Experimentally, GaSb (F-43m) has an ionisation energy of 4.91 eV. r2SCAN+rVV10 gives wurtzite GaSb(10-10) (t_film = 15.2 Å) an ionization energy of 4.64 eV.
DFT (LDA) gives a sheet of GeSb2SeTe3 (remark: doubtful) an ionization energy of 5.24 eV.
WC predicts that KBiS2(11-20) (space group R-3m, no. 166) (t_film = 8.3 Å) has an ionization energy of 4.42 eV.
In experiments on AlN (P63mc), the ionisation energy is 9.5 eV (air-exposed epitaxial film, unchanged after sputter and anneal, synchrotron ARUPS). r2SCAN+D4 gives wurtzite AlN(11-20) (t_film = 7.8 Å) an ionization energy of 5.83 eV.
DFT (LDA) gives TlGaPAs(11-20) (space group P3m1, no. 156) (t_film = 10.2 Å) an ionization energy of 5.01 eV.
PBE0@PBE gives a sheet of 1T-HfSe2 (space group P-3m1) (2 layers) an ionization energy of 6.26 eV.
Experimentally, CdF2 (Fm-3m) has an ionisation energy of 11.7 eV (photoemission threshold, UPS). DFT (PBE) predicts that fluorite CdF2(111) (t_film = 6.3 Å) has an ionization energy of 8.27 eV.
hybrid DFT (HSE06) gives KSn2AsBr2(11-20) (space group P-6m2, no. 187) (t_film = 8.3 Å) an ionization energy of 4.42 eV.
PBE+D4 predicts that the (100) surface of β-Ga2O3 (space group C2/m) (6.1 Å film) has an ionization energy of 7.15 eV.
DFT (PBEsol) predicts that the (11-20) surface of NaBiTe2 (space group R3m) (7.9 Å film) has an ionization energy of 4.95 eV.
Experimentally, GaN (P63mc) has an ionisation energy of 7.5 eV (p-type; sum of electron affinity and band gap). HSE06@PBE predicts that alpha-GaN(10-10) (t_film = 5.6 Å) has an ionization energy of 6.59 eV.
DFT (PBEsol) gives the (11-20) surface of MgCdTe2 (space group P3m1) (4.6 Å film) an ionization energy of 5.81 eV.
r2SCAN+rVV10 gives NiTeSe(11-20) (space group P3m1, no. 156) (t_film = 3.7 Å) an ionization energy of 4.46 eV.
DFT (PBE) gives B2NP(11-20) (space group P3m1, no. 156) (t_film = 4.3 Å) an ionization energy of 5.41 eV.
DFT (LDA) gives a 2D sheet of Ga6Te3SeS2 (remark: doubtful) an ionization energy of 5.67 eV.
DFT (LDA) gives CdGeO3(11-20) (space group R-3c, no. 167) (t_film = 7.9 Å) an ionization energy of 6.87 eV.